Simulation summary

Within DFT-r2SCAN, a SrFe$_{2}$OS$_{2}$(021) slab (Pmmn) is found to have a specific surface energy of 0.63 J/m². Cu$_{3}$Au$_{3}$Ta$_{2}$Te$_{8}$ (R3m) (temperature: 600, bands: hse06, carriers: electrons, doping: 19) was studied in AMSET without the carriers' screening of phonons (r2SCAN's bands fitted to HSE06's, with spin-orbit coupling), where its electron mobility at 600 K (AMSET) equals 15 cm²/Vs, its electron mobility μ$_{e}$ at 600 K along the second-highest-mobility axis (AMSET) equals 14 cm²/Vs, its relative contribution of polar optical phonons to electron scattering in the pure crystal at 600 K equals 78 %, its electron POP scattering rate at 600 K (undoped crystal) equals 49.1 per ps, its AMSET-calculated mobility at 600 K for an electron concentration of 10¹⁹ cm⁻³ equals 10 cm²/Vs and its σ (AMSET, n$_{e}$ = 10¹⁹ cm⁻³, T = 600 K) equals 16 S/cm. Within Boltzmann equation in the hybrid HSE06+D3, Mo$_{2}$AsTe$_{4}$ (P$\bar{3}$m1) (temperature: 300) (remark: k-mesh untested) is found to have a mean phonon thermal conductivity at 300 K from Boltzmann transport with the HSE06 hybrid functional of 17.14 W/(m K), a smallest eigenvalue of κ$_{lat}$ (HSE06, phonon BTE, T = 300 K) of 1.92 W/(m K) and a max-to-min anisotropy ratio of the phonon thermal conductivity at 300 K from HSE06 BTE calculations of 12.88. Within DFT-r2SCAN, MnIr$_{2}$Se$_{4}$ (C2/m) is found to have a net magnetization of 0.00 μB per atom.